DFT results

When Ba2 O6 Pb1 Zr1 in P4/mmm, #123 is calculated with SCAN, the calculated electronic band gap is 0.76 eV.